{"compound": "tetragonal ordered Hg₀.₂₅Cd₀.₇₅Te", "space_group": "P-4m2", "system": "(1 0 0) face, top layer Cd₂Te₂, then HgCdTe₂, from the bulk band edges", "method": "HSE06", "conduction band minimum below the vacuum level [eV]": 4.46}
{"compound": "triclinic BaSc₂(SeO₃)₄", "space_group": "P-1", "system": "(0 0 1) face, top layer half a layer of BaSc, then 2 O, from the bulk band edges", "method": "HSE06", "conduction band minimum below the vacuum level [eV]": 0.85}
{"compound": "cubic PbF₂", "space_group": "Fm-3m", "system": "(1 1 0) face, top layer half a layer of PbF₂, then PbF₂, from the bulk band edges", "method": "r2SCAN", "conduction band minimum below the vacuum level [eV]": 1.83}
{"compound": "orthorhombic LiSCN", "space_group": "Pnma", "system": "(1 0 0) face, top layer S, then C, from the bulk band edges", "method": "HSE06", "conduction band minimum below the vacuum level [eV]": 1.81}
{"compound": "triclinic MnSeO₄·5H₂O", "space_group": "P-1", "system": "(0 1 1) face, top layer O (out of OH), then half a layer of H, H (out of OH) and H, from the bulk band edges", "method": "r2SCAN+U+rVV10", "conduction band minimum below the vacuum level [eV]": 3.29}
{"compound": "hexagonal Ba₅In₂Al₂IrO₁₃Cl", "space_group": "P6₃/mmc", "system": "(0001) face, top layer half a layer of BaOCl, then Al, from the bulk band edges", "method": "HSE06", "conduction band minimum below the vacuum level [eV]": 3.99}
{"compound": "monoclinic Cu₂Al₂TeSe₃", "space_group": "C2", "system": "(1 1 0) face, top layer Se, then Al, from the bulk band edges", "method": "r2SCAN", "conduction band minimum below the vacuum level [eV]": 3.82}
{"compound": "antifluorite K₂Te", "system": "(1 1 0) face, top layer half a layer of K₂Te, then K₂Te, from the bulk band edges", "method": "HSE06", "conduction band minimum below the vacuum level [eV]": 1.62}
{"compound": "MgCd3Te4", "space_group": "Amm2", "system": "(010) surface, ending in half a plane of Cd2Te2 over MgCdTe2, from the bulk band edges", "method": "HSE06", "conduction band minimum below the vacuum level [eV]": 4.10}
{"compound": "trigonal Mg₃BiSb", "space_group": "P3m1", "system": "(01-11) face, top layer Bi, then Mg, from the bulk band edges", "method": "r2SCAN+rVV10", "conduction band minimum below the vacuum level [eV]": 4.32}
{"compound": "tetradymite-type Sb2Te2Se", "space_group": "R-3m", "system": "(0001) surface, ending in Te over Sb, from the bulk band edges", "method": "r2SCAN+rVV10", "conduction band minimum below the vacuum level [eV]": 4.44}
{"compound": "trigonal MgZnCoF₆", "space_group": "P-31c", "system": "(11-20) face, top layer 3 F, then MgZnCo, from the bulk band edges", "method": "r2SCAN+U", "conduction band minimum below the vacuum level [eV]": 3.64}
{"compound": "monoclinic Ca₂Fe₇O₁₁", "space_group": "C2/m", "system": "(1 1 -1) face, top layer O, then FeO, from the bulk band edges", "method": "r2SCAN", "conduction band minimum below the vacuum level [eV]": 4.65}
{"compound": "monoclinic Sr(XeF₂)₃(PF₆)₂", "space_group": "C2/m", "system": "(0 0 1) face, top layer F, then F (out of Xe₂F), F₂P, F, F, 2 F, 2 Xe (out of Xe₂F), 2 F, Sr and 2 F, from the bulk band edges", "method": "r2SCAN+rVV10", "conduction band minimum below the vacuum level [eV]": 7.03}
{"compound": "Ca3Al2TiO8", "space_group": "P21", "system": "(001) surface, ending in 2 O over Ti, from the bulk band edges", "method": "r2SCAN", "conduction band minimum below the vacuum level [eV]": 3.07}
{"compound": "hexagonal Ba₁₂Cl₅F₁₉", "space_group": "P-62m", "system": "(10-10) face, top layer Cl, then Ba, from the bulk band edges", "method": "r2SCAN", "conduction band minimum below the vacuum level [eV]": 0.38}